Compound; Case; Theory; Remark; Result
bare TiN(100); "reaction Ru(EtCp)2 → C14H17Ru* + H* (by C-H scission, on the surface's metal atoms; Ru(EtCp)2 = bis(ethylcyclopentadienyl)ruthenium) at a full inhibitor layer of butanoic acid (bound by nPrCOOH → C4H7O2* + ½ H2; 5.6 per nm²), 1.78 nm² cell, gas at 10 Pa"; transition-state theory on optB88-vdW//r2SCAN+rVV10; "not checked against measurements; from a constrained structure, not a true saddle; the final products' energy is unknown; with estimated vibrations"; "log10 of net reaction events per site per second at 150 °C, disregarding competing reactions -47.0; log10 of net reaction events per site per second at 250 °C, disregarding competing reactions -38.2; log10 of net reaction events per site per second at 350 °C, disregarding competing reactions -32.2"
OH-covered wurtzite CoO(0001) (5.7 bridging OH/nm²) as a model for the native oxide on Co; reaction Mo(C6H6)2 → C12H11Mo* + H* (by C-H scission), 1.40 nm² surface unit cell, gas-phase pressure of 10 Pa; transition-state theory on rev-vdW-DF2//r2SCAN+rVV10; "this method missed its lab check on sticking probabilities; a lower path may exist; a structure isn't fully relaxed; the product can fall back, so it assumes a further step that takes 1 s; this method nearly closes the oxide's gap; with estimated vibrations"; "log10 of net reaction events per site per second at 150 °C, disregarding competing reactions -20.0; log10 of net reaction events per site per second at 250 °C, disregarding competing reactions -18.6; log10 of net reaction events per site per second at 350 °C, disregarding competing reactions -17.7; log10 of net reaction events per site per second at 450 °C, disregarding competing reactions -17.0"
amorphous Si3N4 with 4.3 NH2 and 4.3 NH per nm²; "reaction N-H* + Ru(EtCp)2 → N-Ru(EtCp)* + EtCpH (Ru(EtCp)2 = bis(ethylcyclopentadienyl)ruthenium) at a full inhibitor layer of octylphosphonic acid (bound by OctPO3H2 + NH2* → PC8H18O3* + NH3; 4.3 per nm²), less one molecule per cell,, 1.16 nm² cell, gas at 10 Pa"; transition-state theory on ωB97M-V//r2SCAN+rVV10; "not checked against measurements; from a constrained structure, not a true saddle; its edge-sharing tetrahedra may be unusually reactive; one patch of a glass that a learned potential made; the final products' energy is unknown; the reference layer relaxed to a lower form; the slab has a lower form; with estimated vibrations"; "log10 of net reaction events per site per second at 150 °C, disregarding competing reactions -75.9; log10 of net reaction events per site per second at 250 °C, disregarding competing reactions -61.7; log10 of net reaction events per site per second at 350 °C, disregarding competing reactions -52.0"
aminated monoclinic HfO2(001), with 3.8 bridging NH2 and 3.8 bridging OH per nm²; reaction Ru(EtCp)2 → Ru(EtCp)* + EtCp* (Ru(EtCp)2 = bis(ethylcyclopentadienyl)ruthenium), 1.06 nm² cell, gas at 10 Pa; transition-state theory on rev-vdW-DF2//r2SCAN+rVV10; "this method missed its lab check on sticking probabilities; a lower path may exist; crowded by its periodic images; the product can fall back, so it assumes a further step that takes 1 s; the slab has a lower form; with estimated vibrations"; "log10 of net reaction events per site per second at 150 °C, disregarding competing reactions -39.4; log10 of net reaction events per site per second at 250 °C, disregarding competing reactions -34.5; log10 of net reaction events per site per second at 350 °C, disregarding competing reactions -31.2; log10 of net reaction events per site per second at 450 °C, disregarding competing reactions -28.8"
bare Ru(0001); "reaction [C6H17N2Si]* + Ru(acac)3 → acac* + [C6H17N2Si]Ru(acac)2* (Ru(acac)3 = tris(acetylacetonato)ruthenium) at a full inhibitor layer of bis(dimethylamino)dimethylsilane (bound by SiMe2(NMe2)2 → SiC6H17N2* + ½ H2; 1.9 per nm²), 1.57 nm² cell, gas at 10 Pa"; transition-state theory on rev-vdW-DF2//r2SCAN+rVV10; "not checked against measurements; from a constrained structure, not a true saddle; the final products' energy is unknown; with estimated vibrations"; "log10 of net reaction events per site per second at 150 °C, disregarding competing reactions -35.6; log10 of net reaction events per site per second at 250 °C, disregarding competing reactions -30.2; log10 of net reaction events per site per second at 350 °C, disregarding competing reactions -26.5"
bare Cu(100); reaction HfCp(NMe2)3 → Hf(NMe2)3* + C5H5* (HfCp(NMe2)3 = (cyclopentadienyl)tris(dimethylamido)hafnium), 1.01 nm² cell, gas at 10 Pa; transition-state theory on rev-vdW-DF2//r2SCAN+rVV10; "this method missed its lab check on sticking probabilities; a higher saddle may lie on the way; crowded by its periodic images; the adsorbed molecule has a nearly broken bond; the product can fall back, so it assumes a further step that takes 1 s; with estimated vibrations"; "log10 of net reaction events per site per second at 150 °C, disregarding competing reactions -0.5; log10 of net reaction events per site per second at 250 °C, disregarding competing reactions -1.8; log10 of net reaction events per site per second at 350 °C, disregarding competing reactions -4.0; log10 of net reaction events per site per second at 450 °C, disregarding competing reactions -5.8"
amorphous WO3 with 4.1 OH per nm² (a model of tungsten's native oxide), carrying the product of O-H* + MoOF4 → O-MoOF3* + HF; reaction MoOF3* + H2 → MoHOF2* + HF, 1.46 nm² cell, gas at 10 Pa; transition-state theory on r2SCAN+rVV10; "not checked against measurements; one patch of a glass that a learned potential made; the precursor's own reaction is doubtful"; "log10 of net reaction events per site per second at 150 °C, disregarding competing reactions -14.6; log10 of net reaction events per site per second at 250 °C, disregarding competing reactions -10.8; log10 of net reaction events per site per second at 350 °C, disregarding competing reactions -8.4; log10 of net reaction events per site per second at 450 °C, disregarding competing reactions -6.7"
pristine Pt(111); "reaction MoO2Cl2 → MoO2Cl* + Cl* at a full inhibitor layer of pyridine (bound by pyridine → C5H4N* + ½ H2; 4.2 per nm²), 1.67 nm² surface unit cell, gas-phase pressure of 10 Pa"; transition-state theory on r2SCAN+rVV10; "not checked against measurements; from a constrained structure, not a true saddle; the adsorbed precursor is ionized, so this holds only at about one per cell; the inhibitors move aside, over an unknown barrier; the product can fall back, so it assumes a further step that takes 1 s; the top may be a constrained point on the way into the layer; with estimated vibrations"; "log10 of net reaction events per site per second at 250 °C, disregarding competing reactions -5.1; log10 of net reaction events per site per second at 400 °C, disregarding competing reactions -6.9; log10 of net reaction events per site per second at 550 °C, disregarding competing reactions -7.9"
bare Mo(110); "reaction Ru(tmm)(CO)3 → Ru(tmm)(CO)3* (between the inhibitors; Ru(tmm)(CO)3 = tricarbonyl(trimethylenemethane)ruthenium) at a full inhibitor layer of (dimethylamino)trimethylsilane (bound by SiMe3(NMe2) → SiC5H14N* + ½ H2; 2.0 per nm²), 1.54 nm² cell, gas at 10 Pa"; transition-state theory on optB88-vdW//r2SCAN+rVV10; "not checked against measurements; from a constrained structure, not a true saddle; its electronic state is in doubt; the inhibitors move aside, over an unknown barrier; the top may be a constrained point on the way into the layer; with estimated vibrations"; "log10 of net reaction events per site per second at 150 °C, disregarding competing reactions -3.3; log10 of net reaction events per site per second at 250 °C, disregarding competing reactions -3.2"
amorphous Al2O3 with 7.2 OH per nm²; "reaction O-H* + MoF6 → O-MoF5* + HF at a full inhibitor layer of bis(dimethylamino)dimethylsilane (bound by SiMe2(NMe2)2 + H* → SiC4H12N* + C2H7N; 1.8 per nm²), 1.11 nm² cell, gas at 10 Pa"; transition-state theory on r2SCAN+rVV10; "not checked against measurements; from a constrained structure, not a true saddle; one patch of a glass that a learned potential made; the slab has a lower form; the top may be a constrained point on the way into the layer; with estimated vibrations"; "log10 of net reaction events per site per second at 250 °C, disregarding competing reactions 0.6; log10 of net reaction events per site per second at 400 °C, disregarding competing reactions 0.3"
pristine Co(0001); reaction Ru(chd)(CO)3 → Ru(CO)3* + chd* (Ru(chd)(CO)3 = tricarbonyl(1,3-cyclohexadiene)ruthenium), 0.84 nm² surface unit cell, gas-phase pressure of 10 Pa; transition-state theory on optB88-vdW//r2SCAN+rVV10; "r2SCAN+rVV10 missed its lab check on sticking probabilities; crowded by its periodic images; from a constrained structure, not a true saddle; the product can fall back, so it assumes a further step that takes 1 s; with estimated vibrations"; "log10 of net reaction events per site per second at 150 °C, disregarding competing reactions 2.5; log10 of net reaction events per site per second at 250 °C, disregarding competing reactions 3.1; log10 of net reaction events per site per second at 350 °C, disregarding competing reactions 2.9; log10 of net reaction events per site per second at 450 °C, disregarding competing reactions 2.7"
amorphous SiO2 with 4.1×10¹⁴ OH/cm²; "reaction O-[C3H9Si]* + Ru(EtCp)(NC4H4) → O-Ru(NC4H4)* + [C3H9Si]EtCp (Ru(EtCp)(NC4H4) = (ethylcyclopentadienyl)(pyrrolyl)ruthenium) at a full inhibitor layer of (dimethylamino)trimethylsilane (bound by SiMe3(NMe2) + H* → SiC3H9* + C2H7N; 2.8 per nm²), less one molecule per cell,, 1.45 nm² surface unit cell, gas-phase pressure of 10 Pa"; transition-state theory on HSE06-D3(BJ)//r2SCAN+rVV10; "not checked against measurements; a higher saddle may lie on the way; from a constrained structure, not a true saddle; one patch of a glass that a learned potential made; the slab has a lower form; with estimated vibrations"; "log10 of net reaction events per site per second at 150 °C, disregarding competing reactions -43.1; log10 of net reaction events per site per second at 250 °C, disregarding competing reactions -35.3; log10 of net reaction events per site per second at 350 °C, disregarding competing reactions -30.0"
pristine W(110); "reaction Mo(NtBu)2(NMe2)2 → Mo(NtBu)(NMe2)2* + NtBu* (Mo(NtBu)2(NMe2)2 = bis(tert-butylimido)bis(dimethylamido)molybdenum) at a full inhibitor layer of aniline (bound by aniline → C6H6N* + ½ H2; 2.7 per nm²), 1.48 nm² surface unit cell, gas-phase pressure of 10 Pa"; transition-state theory on r2SCAN+rVV10; "not checked against measurements; from a constrained structure, not a true saddle; the final products' energy is unknown; with estimated vibrations"; "log10 of net reaction events per site per second at 150 °C, disregarding competing reactions -54.4; log10 of net reaction events per site per second at 250 °C, disregarding competing reactions -45.3; log10 of net reaction events per site per second at 350 °C, disregarding competing reactions -39.1"
bare Ge(100) slab with buckled Ge–Ge dimers in p(2×2) periodicity; reaction SiCl4 → SiCl3* + Cl*, 1.28 nm² surface unit cell, gas-phase pressure of 10 Pa; transition-state theory on HSE06-D3(BJ)//r2SCAN+rVV10; "r2SCAN+rVV10 missed its lab check on sticking probabilities; a lower path may exist"; "log10 of net reaction events per site per second at 150 °C, disregarding competing reactions 1.2; log10 of net reaction events per site per second at 250 °C, disregarding competing reactions 1.1; log10 of net reaction events per site per second at 350 °C, disregarding competing reactions 1.0; log10 of net reaction events per site per second at 450 °C, disregarding competing reactions 0.8"
amorphous MoO3 slab with a surface OH density of 4.1 per nm², modeling the native oxide on molybdenum; "reaction Ru(EtCp)2 → C14H17Ru* + H* (by C-H scission, and then H2O leaves to the gas; Ru(EtCp)2 = bis(ethylcyclopentadienyl)ruthenium) at a full inhibitor layer of (dimethylamino)trimethylsilane (bound by SiMe3(NMe2) + H* → SiC3H9* + C2H7N; 2.7 per nm²), 1.46 nm² surface unit cell, gas-phase pressure of 10 Pa"; transition-state theory on optB88-vdW//r2SCAN+rVV10; "not checked against measurements; from a constrained structure, not a true saddle; its electronic state is in doubt; one patch of a glass that a learned potential made; with estimated vibrations"; "log10 of net reaction events per site per second at 150 °C, disregarding competing reactions -12.3; log10 of net reaction events per site per second at 250 °C, disregarding competing reactions -10.1; log10 of net reaction events per site per second at 350 °C, disregarding competing reactions -8.6"
Cu2O(100) with 5.6 bridging OH per nm² (a model of copper's native oxide), carrying the product of O-H* + Ru(acac)2(CO)2 → O-Ru(acac)(CO)2* + Hacac; reaction Ru(acac)(CO)2* + H2 → RuH(CO)2* + Hacac, 1.43 nm² surface unit cell, gas-phase pressure of 10 Pa; transition-state theory on rev-vdW-DF2//r2SCAN+rVV10; "not checked against measurements; a lower path may exist; the precursor's own reaction is doubtful; the reference surface relaxed to a lower form; the surface rearranged as it relaxed"; "log10 of net reaction events per site per second at 150 °C, disregarding competing reactions -7.6; log10 of net reaction events per site per second at 250 °C, disregarding competing reactions -5.7; log10 of net reaction events per site per second at 350 °C, disregarding competing reactions -4.5; log10 of net reaction events per site per second at 450 °C, disregarding competing reactions -3.5"
bare cubic-phase TaN(100) with a distortion; reaction Ru(chd)(CO)3 → Ru(chd)(CO)2* + CO* (Ru(chd)(CO)3 = tricarbonyl(1,3-cyclohexadiene)ruthenium), 1.54 nm² surface unit cell, gas-phase pressure of 10 Pa; transition-state theory on rev-vdW-DF2//r2SCAN+rVV10; "this method missed its lab check on sticking probabilities; a structure isn't fully relaxed; its electronic state is in doubt; the ideal slab's distortion is peculiar to this cell; the product can fall back, so it assumes a further step that takes 1 s; the saddle may be that of another motion"; "log10 of net reaction events per site per second at 150 °C, disregarding competing reactions -2.4; log10 of net reaction events per site per second at 250 °C, disregarding competing reactions -1.5; log10 of net reaction events per site per second at 350 °C, disregarding competing reactions -1.0; log10 of net reaction events per site per second at 450 °C, disregarding competing reactions -0.6"
rutile SnO2(110) bearing 4.7 on-top (terminal) OH and 4.7 bridging OH per square nanometre; reaction Ru(dmbd)(CO)3 → Ru(dmbd)(CO)2* + CO (Ru(dmbd)(CO)3 = tricarbonyl(2,3-dimethylbutadiene)ruthenium), 1.29 nm² surface unit cell, gas-phase pressure of 10 Pa; transition-state theory on optB88-vdW//r2SCAN+rVV10; "r2SCAN+rVV10 missed its lab check on sticking probabilities; sensitive to the slab's thickness"; "log10 of net reaction events per site per second at 150 °C, disregarding competing reactions -6.7; log10 of net reaction events per site per second at 250 °C, disregarding competing reactions -5.5; log10 of net reaction events per site per second at 350 °C, disregarding competing reactions -4.7; log10 of net reaction events per site per second at 450 °C, disregarding competing reactions -4.1"
a-Si2N2O (NH2: 1.7 nm⁻², OH: 3.4 nm⁻², NH: 3.4 nm⁻²); "reaction O-H* + Hf(NMe2)4 → O-Hf(NMe2)3* + HNMe2 (Hf(NMe2)4 = tetrakis(dimethylamido)hafnium) at a full inhibitor layer of (dimethylamino)trimethylsilane (bound by SiMe3(NMe2) + H* → SiC3H9* + C2H7N; 2.5 per nm²), less one molecule per cell,, 1.18 nm² surface unit cell, gas-phase pressure of 10 Pa"; transition-state theory on optB88-vdW//r2SCAN+rVV10; "not checked against measurements; its edge-sharing tetrahedra may be unusually reactive; one patch of a glass that a learned potential made; the slab has a lower form; with estimated vibrations"; "log10 of net reaction events per site per second at 150 °C, disregarding competing reactions -1.4; log10 of net reaction events per site per second at 250 °C, disregarding competing reactions -2.4; log10 of net reaction events per site per second at 350 °C, disregarding competing reactions -3.1"
hydroxylated hexagonal La2O3(0001), with 10.0 OH per nm²; "reaction [C4H9S]* + Ru(tmm)(CO)3 → [C4H9S]Ru(tmm)(CO)2* + CO (Ru(tmm)(CO)3 = tricarbonyl(trimethylenemethane)ruthenium) at a full inhibitor layer of butanethiol (bound by BuSH + OH* → C4H9S* + H2O; 5.8 per nm²), less one molecule per cell,, 1.20 nm² cell, gas at 10 Pa"; transition-state theory on rev-vdW-DF2//r2SCAN+rVV10; "not checked against measurements; a higher saddle may lie on the way; a spectator ligand has slipped on or left its metal; an unconfirmed saddle; other bonds change too; the slab has a lower form; the surface has many forms, and lower ones may exist; with estimated vibrations"; "log10 of net reaction events per site per second at 150 °C, disregarding competing reactions -36.8; log10 of net reaction events per site per second at 250 °C, disregarding competing reactions -30.0; log10 of net reaction events per site per second at 350 °C, disregarding competing reactions -25.4"